When Ag2POF5 (Imm2) (lattice parameters set to Ag2AsOF5 values) is calculated with r2SCAN meta-GGA, the theoretical E_gap is 2.33 eV.
We ran PBEsol+DMFT on Ti2FePt9 (P4/mmm) (remark: not the ground state) and found that its theoretical E_gap is 0.00 eV.
When ZrSn2O6 (P-31m) is calculated with DFT-LDA, the theoretical E_gap is 3.11 eV.
When BiScO3 (R3c) is calculated with vdW-DF-C09, the theoretical E_gap is 3.06 eV.
We ran GW (G0W0@r2SCAN) on TiZrSr2O6 (P4/mmm) and found that its theoretical E_gap is 3.62 eV.
We ran AM05 on MnFe2Ni (P4/mmm) (remark: doubtful) and found that its theoretical E_gap is 0.00 eV.
When InAuS2 (P4_2/m) is calculated with HSE06 hybrid DFT, the theoretical E_gap is 3.77 eV.
We ran HSE06 hybrid DFT on Pb3ZnS4 (Pmn21) (on the lattice of Pb3SnS4) and found that its theoretical E_gap is 1.76 eV.
We ran HSE06 hybrid DFT on Te2SeSO8 (Cm) (ε_[010] = -0.5%, uniaxial) and found that its theoretical E_gap is 4.23 eV.
When In3P2As (I-4m2) is calculated with WC (remark: doubtful: the gap is so narrow that the bands may be crossed or inverted), the theoretical E_gap is 0.11 eV.
We ran r2SCAN0 on CaIn2GeCl6 (R3) and found that its theoretical E_gap is 5.30 eV.
When Sn2FeTi5O (Cm) is calculated with r2SCAN meta-GGA, the theoretical E_gap is 0.00 eV.
When Mo3V5 (P4/mmm) is calculated with MS-B86bl, the theoretical E_gap is 0.00 eV.
When AlBa2GeP (P2_1/m) (lattice parameters set to Ba2AlSnP values) is calculated with r2SCAN meta-GGA, the theoretical E_gap is 0.52 eV.
We ran HSE06 hybrid DFT on MnSi (Pm-3m) and found that its theoretical E_gap is 0.00 eV. As measured, MnSi (P213) has a band gap of 0 eV (a metal, no gap).
We ran HSE06 hybrid DFT on Ba2UCrO6 (P4/mmm) (P4/mmm order with 67% unlike pairs) and found that its theoretical E_gap is 3.17 eV.
When MgGaInO4 (R3m) is calculated with HSE06 hybrid DFT, the theoretical E_gap is 3.75 eV.
We ran rev-vdW-DF2 on C4H12P10S8 (P-1) (at 2 GPa) and found that its theoretical E_gap is 0.63 eV.
We ran HSEsol+SOC on LaCaSe2 (P4/mmm) (+0.75% equibiaxial strain in (001)) and found that its theoretical E_gap is 0.00 eV.
When Tl2S (P-3m1) is calculated with HSE06 hybrid DFT, the theoretical E_gap is 0.48 eV. Experimentally, Tl2S (R-3) has a band gap of 1.2 eV.
We ran HSE06 hybrid DFT on Hf4Ru3Zn (P4/mmm) (at 8 GPa) and found that its theoretical E_gap is 0.00 eV.
We ran r2SCAN meta-GGA on Sn2Pt3NiLa4 (Cm) (biaxially strained by +2% in the (010) plane, cell otherwise fixed) and found that its theoretical E_gap is 0.00 eV.
When Lu5Se4O (I4/mmm) is calculated with DFT (PBEsol), the theoretical E_gap is 0.00 eV.
We ran TPSSh on Cd5MgS3Te3 (P3m1) (lattice parameters set to MgZn5S3Te3 values) and found that its theoretical E_gap is 0.91 eV.
We ran WC on wurtzite AlN (P63mc) (+2.25% shear strain between [11-20] and [1-100]) and found that its theoretical E_gap is 4.18 eV. As measured, unstrained AlN (P63mc) has a band gap of 6.28 eV.
When Hf2C (P-3m1) is calculated with DFT (PBEsol), the theoretical E_gap is 0.00 eV.
When CHI3 (P63) (at 3 GPa) is calculated with DD-r2SCANH, the theoretical E_gap is 3.19 eV.
When SnBePSb (Cc) is calculated with DFT-LDA (remark: doubtful: the gap is so narrow that the bands may be crossed or inverted), the theoretical E_gap is 0.08 eV.
When CoIrZr (Imma) (biaxially strained by -1.5% in the (010) plane, cell otherwise fixed) is calculated with DFT (PBEsol), the theoretical E_gap is 0.00 eV.
We ran HSE06+D3 on InLuCl6 (C2/m) and found that its theoretical E_gap is 5.27 eV.
When NiO (Cmce) (lattice parameters set to CuO values) is calculated with r2SCAN meta-GGA, the theoretical E_gap is 0.42 eV. In the lab, unstrained NiO (phase not stated) shows a band gap of 3.7 eV (from high-temperature measurements, conductivity and photoconductivity).
We ran LAK on LuLa3Mg2O8 (Amm2) and found that its theoretical E_gap is 3.28 eV.